Simulation summary

| crystal | system | method | remark | thermochemical threshold energy at 0 K [eV] |
|---|---|---|---|---|
| dissociative electron capture by gaseous SiHClBrI to give SiHBrI⁻ and atomic chlorine | - | ωB97M-V//ωB97X-D3(BJ) | not checked against measurements | 1.83 |
| the gas-phase dissociative electron attachment e⁻ + BMe2I → BMe2 + I⁻ | - | r2SCAN-D4//ωB97X-D3(BJ) | not checked against measurements | 0.58 |
| electron-induced breakup of a free Cu(CO) molecule into atomic copper, the CO⁺ cation and 2 outgoing electrons | - | PBE0-D3(BJ)//ωB97X-D3(BJ) | not checked against measurements | 14.52 |
| gas-phase dissociative electron attachment e⁻ + tBuF → CH3CFCH3⁻ + CH3 | parent molecule: tert-butyl fluoride | PBE0-D3(BJ)//ωB97X-D3(BJ) | not checked against measurements | 3.68 |
| gas-phase dissociative electron attachment e⁻ + BCl(NEt2) → BCl⁻ + NEt2 | - | CCSD(T)//ωB97X-D3(BJ) | not checked against measurements | 3.67 |
| the gas-phase ion-pair formation e⁻ + SiF3(NH3) → SiF3⁻ + NH3⁺ + e⁻ | - | r2SCAN-D4//ωB97X-D3(BJ) | not checked against measurements | 8.28 |
| electron-attachment-induced CO loss from gas-phase FeBr(CO)$_4$ giving FeBr(CO)$_3$⁻ | - | ωB97M-V//ωB97X-D3(BJ) | not checked against measurements; the double hybrid and the other functionals disagree | -1.64 |
| gas-phase dissociative ionization e⁻ + Hacac → CH3C(O)CHC(CH2)OH⁺ (rearranged) + H + 2 e⁻ | parent molecule: acetylacetone (enol) | B2GP-PLYP-D3(BJ)//ωB97X-D3(BJ) | this method's mean absolute error is over its lab check's limit | 12.36 |